{"compound": "Ta5Mo3(010)", "space_group": "C2/m", "system": "8.0 Å slab", "method": "PET-MAD-S 1.6 (machine-learned potential)", "γ_surf [J/m2]": 3.27}